formula & symmetry & system & method & remark & result & experiment \\
\hline
HP-clinoenstatite magnesium metasilicate & - & Si-site Pb (PbSi), 25% Pb doping & hybrid DFT (HSE06) & - & calculated max. energy gap near E$_F$ 3.713 eV; calculated HOMO-LUMO gap 3.713 eV & undoped MgSiO3 (enstatite, Pbca): band gap = 8.8 eV (300 K, normal-incidence specular reflectance) \\
RbC$_2$O$_2$ & P$\bar{1}$ & C-site N (NC), 1-in-12 replacement & DFT (PBEsol) & doubtful: the cell isn't fully relaxed & calculated max. energy gap near E$_F$ 0.939 eV; calculated HOMO-LUMO gap 0.688 eV & - \\
TeSe$_2$ & - & sheet & N12 & - & calculated max. energy gap near E$_F$ 1.535 eV; calculated HOMO-LUMO gap 1.535 eV & - \\
In4P3As & I212121 & S substituting for As, 1 in 4 & hybrid DFT (HSE06) & - & calculated max. energy gap near E$_F$ 0.926 eV; calculated HOMO-LUMO gap 0.000 eV & - \\
kyanite (Al$_2$SiO$_5$) & - & - & r2SCANh & - & calculated max. energy gap near E$_F$ 7.585 eV; calculated HOMO-LUMO gap 7.585 eV & band gap = 9.4 eV (kyanite, 300 K, normal-incidence specular reflectance) \\
InB$_{26}$P$_{27}$ & F$\bar{4}$3m & - & DFT (PBEsol) & - & calculated max. energy gap near E$_F$ 0.822 eV; calculated HOMO-LUMO gap 0.822 eV & - \\
CsLiFeS2 & Cmme & P substituting for S, 1 in 12 & hybrid DFT (HSE06) & doubtful: the cells may be in different spin or electronic states, so their differences needn't come from the stated change & calculated max. energy gap near E$_F$ 1.250 eV & - \\
B-V2O5 & C2/c & - & GW (G0W0 from r2SCAN) & - & calculated max. energy gap near E$_F$ 2.772 eV; calculated HOMO-LUMO gap 2.772 eV & V2O5 (Pmmn): band gap = 2.17 eV \\